[r²SCAN+rVV10] initially bare tetragonal SrTiO3(001), SrO-ended, after replacing 0.8 O per nm² by 2 F each, 1.21 nm² cell: ⟨q_Bader⟩ before modification, surface Ti sites taking up 1 added F = 2.32 e, mean Bader charge of surface Ti bonded to 1 added F, after modification = 2.31 e, starting mean length of the surviving Ti–O back bonds at surface Ti to which 1 added F will be bonded = 1.957 angstrom, average length of the unbroken Ti–O back bonds after surface modification, for surface Ti atoms with 1 added F attached = 1.910 angstrom
[r²SCAN+rVV10] Cl adsorbed on clean ZrN(100), coverage 14.3 nm⁻², 0.84 nm^2 surface supercell (remark: a rebuilt layer, which a real surface needn't reach; its electronic state is in doubt; the slab may be too thin; this coverage is unstable against its neighbours, or a lower structure was missed): mean Bader charge before the modification, lifted surface Zr bonded to 6 Cl of the added atoms = 1.99 e, mean Bader charge of lifted surface Zr bonded to 6 Cl from the added atoms, after modification = 2.40 e
[r²SCAN+rVV10] fluorinated anatase TiO₂(101) with 5.2 terminal and 5.2 bridging F per nm², after replacement of 1.7 O per nm² by 2 F each, 1.16 nm^2 surface supercell (remark: a rebuilt layer, which a real surface needn't reach): ⟨q_Bader⟩ before modification, surface Ti sites taking up 1 added F = 2.40 e, mean Bader charge of surface Ti bonded to 1 added F, after modification = 2.41 e, initial average length of the back bonds to fluorine and oxygen left intact by the modification, for surface titanium that binds 1 of the introduced fluorine atoms = 1.957 angstrom, avg. length of intact Ti–F/Ti–O back bonds, after modification, surface Ti with 1 added F = 1.946 angstrom
[r²SCAN+rVV10] (0001) face of 4H-SiC with one H on each top Si atom, after adsorbing 4.1 HF units per nm², 0.98 nm^2 surface supercell (remark: a rebuilt layer, which a real surface needn't reach; on the hexagonally stacked one of this polytype's two terraces): ⟨q_Bader⟩ before modification, surface Si sites taking up 1 added F = 2.87 e, mean Bader charge of surface Si bonded to 1 added F, after modification = 3.05 e, starting mean length of the surviving Si–C back bonds at surface Si to which 1 added F will be bonded = 1.879 angstrom, average length of the unbroken Si–C back bonds after surface modification, for surface Si atoms with 1 added F attached = 1.859 angstrom
[r²SCAN+rVV10] S adsorbed on clean Nb(110), coverage 19.6 nm⁻², 0.92 nm^2 surface supercell (remark: a rebuilt layer, which a real surface needn't reach): mean Bader charge before the modification, lifted surface Nb bonded to 4 S of the added atoms = -0.10 e, mean Bader charge of lifted surface Nb bonded to 4 S from the added atoms, after modification = 0.89 e, avg. d(Nb–Nb) of intact backbonds before modification (lifted surface Nb bound to 4 added S) = 2.837 angstrom, final (post-modification) average length of the surviving Nb–Nb back bonds of a lifted surface Nb that has gained 4 S from the added atoms = 3.196 angstrom